[r2SCAN on r2SCAN+rVV10 geometries] clean Si(111)-(2×2) adatom–rest-atom surface, surface Si atom (bonded to 3 Si, and to C of the adsorbate; 1.0 Å below the adsorbate-free surface's top heavy atom) beside intact adsorbed acetylacetone (enol), at a coverage of 0.65/nm² (remark: the real surface's full reconstruction is left out; at best metastable, as a reacted form is lower): Si Bader charge (ground state) = 0.78 e, net Bader charge of the core-ionized silicon atom, core-hole charge included = -0.94 e